DFT results

Formula  Space group  System  Functional  Remark  Formation energy [eV]
Mg3ZrPt2  Pmc21  neutral C interstitial, 24-atom cell, from the pure elements  DFT (LDA)  doubtful: it includes the strain energy of another functional's geometry  0.77